Simulation summary

wurtzite GaN containing 4.17 at.% chromium relative to total cations, stress-free, one quasi-random Ga46Cr2N48 cell, single domain / r²SCAN+rVV10 (remark: not checked against measurements; the gap is narrow, which makes responses unsure) / elastic constant C11 336 GPa / elastic constant C12 160 GPa / elastic constant C13 103 GPa / elastic constant C33 386 GPa / elastic constant C44 91 GPa
polar Pca2₁ phase of Hf0.75Zr0.25O2 with 3.12 cat.% Ge, stress-free, one quasi-random Hf23Zr8GeO64 cell, single domain, axis 1 the long one and 3 along the polarization as counted from fluorite / HSE06 hybrid DFT (remark: not checked against measurements) / elastic constant C11 324 GPa / elastic constant C22 405 GPa / elastic constant C33 405 GPa / elastic constant C23 132 GPa / elastic constant C13 90 GPa / elastic constant C12 123 GPa
polar Pca2₁ Hf0.5Zr0.5O2 containing Pr on 6.25% of cation sites together with compensating O-site vacancies on 1.56% of O sites, stress-free, one quasi-random Hf15Zr15Pr2O63 cell, single domain, axis 1 the long one and 3 along the polarization as counted from fluorite / r2SCAN meta-GGA (remark: not checked against measurements) / elastic constant C11 339 GPa / elastic constant C22 369 GPa / elastic constant C33 368 GPa / elastic constant C23 122 GPa / elastic constant C13 103 GPa / elastic constant C12 132 GPa
ZrO2 (polar orthorhombic, No. 29) doped with Ca and Ta on 6.25% and 12.5% of the cation sites respectively, stress-free, one quasi-random Zr26Ta4Ca2O64 cell, single domain, axis 1 the long one and 3 along the polarization as counted from fluorite / r2SCAN meta-GGA (remark: not checked against measurements) / elastic constant C11 307 GPa / elastic constant C22 371 GPa / elastic constant C33 371 GPa / elastic constant C23 125 GPa / elastic constant C13 96 GPa / elastic constant C12 118 GPa
wurtzite ZnS containing 41.7 at.% magnesium relative to total cations, stress-free, one quasi-random Zn28Mg20S48 cell, single domain / r2SCAN meta-GGA (remark: not checked against measurements) / elastic constant C11 108 GPa / elastic constant C12 55 GPa / elastic constant C13 45 GPa / elastic constant C33 121 GPa / elastic constant C44 24 GPa
non-centrosymmetric orthorhombic Pca21 HfO2 with Se on 1.56% of the anion positions, stress-free, Hf32O63Se cell, single domain, axis 1 the long one and 3 along the polarization as counted from fluorite / DFT (PBEsol) (remark: not checked against measurements) / elastic constant C11 379 GPa / elastic constant C22 380 GPa / elastic constant C33 370 GPa / elastic constant C23 129 GPa / elastic constant C13 113 GPa / elastic constant C12 154 GPa
polar Pca2₁ ZrO2 containing Ho on 12.5% of cation sites together with compensating O-site vacancies on 3.12% of O sites, stress-free, one quasi-random Zr28Ho4O62 cell, single domain, axis 1 the long one and 3 along the polarization as counted from fluorite / DFT-LDA (remark: not checked against measurements; a more distorted form of the stress-free polar phase is lower) / elastic constant C11 343 GPa / elastic constant C22 374 GPa / elastic constant C33 383 GPa / elastic constant C23 142 GPa / elastic constant C13 135 GPa / elastic constant C12 159 GPa
Sr-doped polar orthorhombic (Pca2_1) HfO2 with Sr on 3.12% of cation sites, compensating vacancies on 1.56% and uncompensated vacancies on 1.56% of the O sites, stress-free, one quasi-random Hf31SrO62 cell, single domain, axis 1 the long one and 3 along the polarization as counted from fluorite / r2SCAN meta-GGA (remark: not checked against measurements) / elastic constant C11 363 GPa / elastic constant C22 382 GPa / elastic constant C33 380 GPa / elastic constant C23 124 GPa / elastic constant C13 108 GPa / elastic constant C12 139 GPa
ZrO2 (polar orthorhombic, No. 29) doped with Al on 3.12% of cation sites and Cl on 1.56% of anion sites, stress-free, one quasi-random Zr31AlO63Cl cell, single domain, axis 1 the long one and 3 along the polarization as counted from fluorite / HSE06 hybrid DFT (remark: not checked against measurements) / elastic constant C11 302 GPa / elastic constant C22 390 GPa / elastic constant C33 386 GPa / elastic constant C23 126 GPa / elastic constant C13 80 GPa / elastic constant C12 116 GPa
wurtzite ZnS with Cd on 4.17% of the cation sites, stress-free, one quasi-random Zn46Cd2S48 cell, single domain / r2SCAN meta-GGA (remark: not checked against measurements) / elastic constant C11 125 GPa / elastic constant C12 58 GPa / elastic constant C13 45 GPa / elastic constant C33 148 GPa / elastic constant C44 29 GPa
Ca-doped polar orthorhombic (Pca2_1) Hf0.5Zr0.5O2 with Ca on 3.12% of cation sites, compensating vacancies on 1.56% and uncompensated vacancies on 1.56% of the O sites, stress-free, one quasi-random Zr16Hf15CaO62 cell, single domain, axis 1 the long one and 3 along the polarization as counted from fluorite / DFT (PBEsol) (remark: not checked against measurements) / elastic constant C11 356 GPa / elastic constant C22 377 GPa / elastic constant C33 370 GPa / elastic constant C23 130 GPa / elastic constant C13 116 GPa / elastic constant C12 145 GPa
polar Pca2₁ ZrO2 containing Y on 12.5% of cation sites together with compensating O-site vacancies on 3.12% of O sites, (001) film at -2% biaxial strain, one quasi-random Zr28Y4O62 cell, single domain, axis 1 the long one and 3 along the polarization as counted from fluorite / DFT (PBEsol) (remark: not checked against measurements; a more distorted form of the stress-free polar phase is lower; linear only in small strains) / elastic constant C11 308 GPa / elastic constant C22 369 GPa / elastic constant C33 398 GPa / elastic constant C23 157 GPa / elastic constant C13 117 GPa / elastic constant C12 195 GPa